GaNa₄I₅ [C2/m, #12], (010) surface, 9.1 Å slab by PBEsol -> surface energy 0.21 J/m²